When Sc2Rh2In [Immm, #71] is calculated with r²SCAN, the unscreened plasma frequency is 4.20 eV, the root mean square (RMS) electron velocity on the Fermi surface is 4.31 ×10⁵ m/s, the ρ0 × λ is 13.4 ×10⁻¹⁶ Ω m², the ωp,min is 3.12 eV, the largest intraband plasma frequency is 5.18 eV and the electrical resistivity times electron mean free path (ρ·λ) for transport along the best axis is 9.57 ×10⁻¹⁶ Ω m². We ran r²SCAN+rVV10 on Au2Sn2Sb [Cc, #9] and found that its unscreened plasma frequency is 4.28 eV, its root mean square (RMS) electron velocity on the Fermi surface is 6.83 ×10⁵ m/s, its ρ0 × λ is 19.3 ×10⁻¹⁶ Ω m², its ωp,min is 3.93 eV, its largest intraband plasma frequency is 4.69 eV and its electrical resistivity times electron mean free path (ρ·λ) for transport along the best axis is 16.8 ×10⁻¹⁶ Ω m².